Computed values

PBE run on NiPt3Ti4Si8 in Pm, uniaxial strain ∥ [001]: +1% finished: longest Pt bond length in the first coordination shell = 2.915 Å, mean lateral strain ε_lat = -0.342 %
PBEsol run on NiPtSi2 in Pmn21, uniaxial strain ∥ [010]: -1% finished: longest Pt bond length in the first coordination shell = 2.802 Å, mean lateral strain ε_lat = 0.369 %
PBEsol run on Cu4AgPt in Pm, under biaxial strain of +0.5% in the (001) plane finished: longest Pt bond length in the first coordination shell = 2.841 Å, perpendicular strain ε_⊥ along the (001) normal = -0.388 %
PBE run on Pt4GeSi3 in Pm, +0.5% biaxial strain in the (001) plane finished: longest Pt bond length in the first coordination shell = 3.050 Å, perpendicular strain ε_⊥ along the (001) normal = -0.483 %
PBEsol run on IrPtGeSi in Pmn21 finished: longest Pt bond length in the first coordination shell = 3.015 Å
PBE run on Ag2Pt3Ru5 in Cmmm, uniaxial strain ∥ [100]: +1.5% finished: longest Pt bond length in the first coordination shell = 2.806 Å, mean lateral strain ε_lat = -0.508 %
PBE run on β-PtO2, under biaxial strain of +1.2% in the (001) plane finished: longest Pt bond length in the first coordination shell = 2.046 Å, perpendicular strain ε_⊥ along the (001) normal = -0.789 %
r2SCAN+D3(BJ) run on TiPtSe4 in P2/m, at 2 GPa finished: longest Pt bond length in the first coordination shell = 2.537 Å, volume change = -4.976 %
PBE run on Co2PtPd in Cmmm, +2% uniaxial strain along [001] finished: longest Pt bond length in the first coordination shell = 2.734 Å, mean lateral strain ε_lat = -0.547 %
PBE+D3(BJ) run on HfPtS4 in P2/m, +1.5% biaxial strain in the (100) plane finished: longest Pt bond length in the first coordination shell = 2.445 Å, perpendicular strain ε_⊥ along the (100) normal = -1.338 %
PBEsol run on Pt2GaBi in Pmmn finished: longest Pt bond length in the first coordination shell = 2.943 Å
PBEsol run on CrPtO2 in C2/m, uniaxial strain ∥ [001]: +2.4% finished: longest Pt bond length in the first coordination shell = 2.029 Å, mean lateral strain ε_lat = -0.913 %
r2SCAN run on MnP-type PtSi, under biaxial strain of -1.5% in the (010) plane finished: longest Pt bond length in the first coordination shell = 2.916 Å, perpendicular strain ε_⊥ along the (010) normal = 1.723 %
r2SCAN run on PtIrSi2 in Pmn21, uniaxial strain ∥ [100]: +0.5% finished: longest Pt bond length in the first coordination shell = 3.009 Å, mean lateral strain ε_lat = -0.126 %